[rev-vdW-DF2//r²SCAN+rVV10] clean (0001) facet of Ru, dicarbonyl(cyclopentadienyl)cobalt adsorbed on a full inhibitor layer of butanethiol (bound by BuSH → C4H9S* + ½ H2; 5.7 per nm²), 1.57 nm² supercell (remark: not checked against measurements): molecular adsorption energy, E(surface + molecule) − E(surface) − E(molecule) = -0.33 eV
[ωB97M-V//r²SCAN+rVV10] non-crystalline SiO2 with 4.1 surface OH groups per square nanometer, Hf(NO3)4 adsorbed on a full inhibitor layer of acetic acid (bound by AcOH + OH* → C2H3O2* + H2O; 3.4 per nm²), 1.45 nm² supercell (remark: not checked against measurements; one patch of a glass that a learned potential made; the slab has a lower form): molecular adsorption energy, E(surface + molecule) − E(surface) − E(molecule) = -1.55 eV
[r²SCAN+rVV10] bare W(110), tricarbonyl(cycloheptatriene)molybdenum adsorbed on a full inhibitor layer of bis(dimethylamino)dimethylsilane (bound by SiMe2(NMe2)2 → SiC4H12N* + C2H6N*; 1.3 per nm²), 1.48 nm² cell (remark: not checked against measurements; it binds more strongly between the inhibitors): molecular adsorption energy, E(surface + molecule) − E(surface) − E(molecule) = -0.62 eV
[optB88-vdW//r²SCAN+rVV10] β-Si3N4(0001) surface with OH and NH densities of 6.0 and 6.0 nm⁻², respectively, bis(2,4-dimethylpentadienyl)ruthenium adsorbed, 1.50 nm² supercell (remark: not checked against measurements; the slab has a lower form): molecular adsorption energy, E(surface + molecule) − E(surface) − E(molecule) = -1.03 eV